First-principles data

Pt(C) in 4H-silicon carbide (4H phase, carbon k position, q = +2, 1×10²⁶ defects/m³, orientation-averaged, no scattering by free electrons or holes) was studied in PBEsol (partly with r²SCAN force constants) + T-matrix and Boltzmann transport (remark: the same calculation in r2SCAN missed its lab check on dopants that give free carriers; the defect's scattering is probably a little low; from a small supercell, whose images affect the defect strongly), where its lattice thermal conductivity at 200 K equals 135 W/(m K), its lattice thermal conductivity at 400 K equals 91.9 W/(m K) and its lattice thermal conductivity at 600 K equals 71.2 W/(m K).
Within vdW-DF2, adsorbed OH on bare Ti(0001) (adsorbed as the whole molecule, 0.84 per square nanometre) (remark: at best metastable, as a reacted form is lower in r2SCAN+rVV10) is found to have a shortest bond from adsorbate O to surface Ti of 2.15 Å.
The reaction In(CH3)3(g) → In(CH3)2* + CH3* (dissociative adsorption; In(CH3)2 goes to the As atom and CH3 to the Ga atom) at two bonded surface atoms (bare Ga and bare As) on clean GaAs(111)A-2×2 (1.66 nm² cell) was studied in r²SCAN+rVV10 (remark: not checked against measurements), where its adsorption energy before reaction (negative if bound) equals -0.79 eV and its reaction energy (from the separated reactants to the product) equals -1.67 eV.
Within ωB97M-V//ωB97X-D3(BJ), the gas-phase dissociative electron attachment e⁻ + SiF3(acac) → SiF3⁻ + acac (acac: acetylacetonato) (remark: not checked against measurements) is found to have a thermochemical threshold energy at 0 K of 2.29 eV.
Sb(P) in zinc-blende boron phosphide (defect conc. 1E20/cm³, charge 0) was studied in HSE06 (partly with r²SCAN force constants) + T-matrix and Boltzmann transport (remark: the same calculation in r2SCAN missed its lab check), where its lattice thermal conductivity at 300 K (with only the defect's mass change) equals 161 W/(m K) and its lattice thermal conductivity at 300 K (with only the defect's force-constant change) equals 442 W/(m K).
Ti2AlC MAX phase in P63/mmc (r2SCAN structure) was studied in HSE06 + Boltzmann transport with a constant mean free path (remark: the same calculation in r2SCAN missed its lab check; so anisotropic that a polycrystal's value can lie far from the mean), where its ordinary weak-field Hall coefficient at 295 K (negative if electron-like) (field along a) equals -3.25 ×10⁻¹⁰ m³/C, its ordinary weak-field Hall coefficient at 295 K (negative if electron-like) (field along c) equals 2.17 ×10⁻¹⁰ m³/C and its ordinary weak-field Hall coefficient at 295 K (negative if electron-like) (averaged over directions) equals -1.44 ×10⁻¹⁰ m³/C.
Within HSE06 on r²SCAN geometries, a Zn atom (bonded to 4 O at 1.90 to 1.94 Å) in amorphous multicomponent oxide with In, Ga and Zn cations in a mole ratio of 3:1:2 (defect-free, melt-quenched sample 5) (remark: such values missed their lab check; a learned potential made the glass) is found to have a quadrupole coupling C_Q of ⁶⁷Zn of 13.6 MHz.
SiHCl3 on Si-terminated RhSi(011) in the MnP structure, indexed with b < a < c was studied in detailed balance with unit sticking on rev-vdW-DF2 (remark: this method missed its lab check on binding energies), where its log10 of the desorption rate constant in s⁻¹ (200 °C) equals 11.1, its log10 of the desorption rate constant in s⁻¹ (300 °C) equals 11.9 and its log10 of the desorption rate constant in s⁻¹ (400 °C) equals 12.4.
Rh2Si in Pnma (0.2 at.% excess Rh) was studied in r²SCAN + transition-state theory with r²SCAN vibrations (remark: this method missed its lab check on diffusion in compounds; a lower path may exist), where its Arrhenius activation energy at 300 °C of the net-transport (not tracer) diffusivity of whole formula units (along c) equals 3.29 eV, its log10 of the net-transport (not tracer) diffusivity of whole formula units in cm²/s at 100 °C (along c) equals -46.7, its log10 of the net-transport (not tracer) diffusivity of whole formula units in cm²/s at 300 °C (along c) equals -31.3, its log10 of the net-transport (not tracer) diffusivity of whole formula units in cm²/s at 400 °C (along c) equals -26.9, its prefactor of the net-transport (not tracer) diffusivity of whole formula units (along c) equals 0.005 cm²/s and its activation volume of the net-transport (not tracer) diffusivity of whole formula units (along c) equals 0.96 atomic volumes.
Within HISS, a •Si≡Si2O dangling-bond center close to the interface in HfO2/nitrided SiO2/Si(001) (0.4 Å inside the Si from interface 1, where its top (001) surface meets SiO2) (remark: one site in one model; the same calculation in HSE06 failed its lab check) is found to have a transition level above valence band of Si (+1/0) of 0.41 eV.
N(i) in cubic aluminum in Fm-3m was studied in RPBE + defect scattering theory, where its residual resistivity in the dilute limit equals 3.65 μΩ cm per at.%.
Within harmonic transition-state theory on RPBE//rev-vdW-DF2, splitting of CHCHCHCCO* into co-products CHCHCH* and CCO* on the (111) face of copper is found to have a log10 of the forward rate constant in s⁻¹ (200 °C) of 4.6, a log10 of the forward rate constant in s⁻¹ (300 °C) of 6.1, a log10 of the forward rate constant in s⁻¹ (400 °C) of 7.1 and a log10 of the backward rate constant in s⁻¹ (300 °C, per site at unit coverages) of 7.2.
Y,Ti-codoped m-Hf0.5Zr0.5O2 (P21/c), 6.25% Y and 3.12% Ti per cation site, compensating V_O on 1.56% of O sites (no applied stress, one SQS realization with cell contents Zr15Hf14Y2TiO63) was studied in r²SCAN (remark: not checked against measurements), where its calculated band gap (counting any defect levels) equals 3.08 eV.
the aqueous oxidation of the Ge-Ge bond of Ge(GeH3)(SiH3)(OH)-GeH3 (a cluster model of SiGe) by peracetic acid (3 further explicit waters, etchant at 1 mol/L, one-step oxidation) was studied in ωB97M-V/SMD//B3LYP-D4 (remark: this method missed its lab check), where its Gibbs energy of the reactant complex relative to the separated reactants (25 °C) equals 18.0 kJ/mol and its Gibbs energy of the product complex relative to the separated reactants (25 °C) equals -361.5 kJ/mol.
C(O) in zincite (zinc oxide) (charge 0, spin 1, about C1 symmetry, nucleus: Zn with 3 O at 1.95 to 1.99 Å and 1 C at 2.04 Å, 2.04 Å from the atom with the most spin) was studied in DD-PBE0 on HSE06 geometries (remark: the isotropic part lacks core polarization), where its isotropic ⁶⁷Zn hyperfine coupling a equals 30.5 MHz and its axial ⁶⁷Zn hyperfine coupling b (A∥ = a + 2b) equals 5.89 MHz.
A Cl atom (bonded to Ga; accepting 2 H bonds from O) of intact adsorbed GaCl on hydroxylated α-Al2O3(0001), with 15.3 bridging OH per nm² (coverage 0.73 per nm²) was studied in PBEsol ΔSCF on r²SCAN+rVV10 geometries (remark: its lab check passed, but had no case like this; partly dissociated, with a bond stretched by over 18%), where its core-level Cl 2p3/2 binding energy (from the vacuum level of the adsorbate-free surface, calibrated to one measured line) equals 201.78 eV.
Within r²SCAN on r²SCAN+rVV10 geometries, hexagonal 2H-MoSe2 (P63/mmc) with Mo sites 3.12% occupied by V (5.0×10²⁰ dopants/cm³) (layered bulk, periodic dopants (q = 0), undoped r2SCAN+rVV10 cell, w/o SOC) (remark: not checked against measurements) is found to have a shift of the valence band edge on doping (aligned at the host's cores) of 0.063 eV, a spectral weight kept by the valence band edge of 96 %, a share of the valence band edge on V of 5.6 %, a shift of the conduction band edge on doping (aligned at the host's cores) of 0.029 eV, a spectral weight kept by the conduction band edge of 99 % and a share of the conduction band edge on V of 1.8 %.
Within PBEsol ΔSCF on r²SCAN+rVV10 geometries, a C atom (bonded to 3 H and N; one of 3 alike) of intact adsorbed NMe3 on clean (0001) surface of ruthenium (θ = 0.99 nm⁻²) (remark: not checked against measurements) is found to have a core-level C 1s binding-energy shift (relative to C bonded to 3 H and N in gaseous NMe3, after adding the adsorbate-free surface's work function) of -0.72 eV.
Within CCSD(T) with measured sublimation enthalpies, the reaction Ir(acac)(CO)2(g) → Ir(s) + 3/2 C2H2(g) + 4 CO(g) + 2 H2(g) (acac: acetylacetonate) is found to have a reaction enthalpy at 298 K of 5.97 eV.
Within optB88-vdW//rev-vdW-DF2, CH4 adsorbed on Mo(321) (remark: the same calculation in rev-vdW-DF2 missed its lab check) is found to have an adsorption energy (negative if bound) of -0.25 eV.
ReOF5⁺ → F⁺ + ReOF4 in the gas phase was studied in ωB97M-V//ωB97X-D3(BJ) (remark: not checked against measurements), where its dissociation energy at 0 K equals 7.12 eV.
the gas-phase dissociative electron attachment e⁻ + HfCl4(SMe2) → HfCl3(SMe2) + Cl⁻ was studied in B2GP-PLYP-D3(BJ)//ωB97X-D3(BJ) (remark: not checked against measurements), where its thermochemical threshold energy at 0 K equals 1.69 eV.
Within optB88-vdW//rev-vdW-DF2, the reaction 2 RuCl4(g) + 3 SiHCl3(g) + 7 H2(g) → Ru2Si3(s) + 17 HCl(g) (remark: this method missed its lab check, putting depositions too far uphill) is found to have an electronic reaction energy of 1.11 eV, a reaction free energy with each gas at 1 bar (200 °C) of -2.08 eV, a reaction free energy with each gas at 1 bar (300 °C) of -2.75 eV and a reaction free energy with each gas at 1 bar (400 °C) of -3.41 eV.
Within PBEsol on HSE06 geometries, a vacancy of O next to a vacancy of O in Si2N2O in Cmc21 (charge -1, spin 1/2, about Cs symmetry, nucleus: Si with 1 O at 1.64 Å and 3 N at 1.72 to 1.73 Å, 3.07 Å from the atom with the most spin, mean of 2 alike) is found to have a net spin on the atom (in its Voronoi cell) of 0.013 electrons.